DFT results

According to r2SCAN+rVV10, spinel MgSc2S4 has a crystallographic density D_x of 2.68 g/cc, an energy relative to the most stable decomposition products of -6 meV per atom and a crystal binding energy relative to isolated atoms of 5.29 eV per atom. According to strained cells' stresses (r2SCAN), HgZn2Se3 (Cc) has a longitudinal elastic stiffness given to AMSET of 91 GPa.